Formula, experiment, Functional, Remark, Electron Schottky barrier [eV], Hole Schottky barrier [eV]
Pd (100) [Fm-3m] deposited on GaN (10-10) [P6_3mc], "Pd on GaN: Schottky barrier for electrons 0.91 eV (n-type, chemically cleaned, air-exposed, I-V), Schottky barrier for holes 1.5 eV (chemically cleaned, air-exposed surface, SXPS)", r2SCAN+rVV10 with HSE06 band edges, this method failed a lab check: a barrier's change between two metals on one substrate, 1.72, 1.48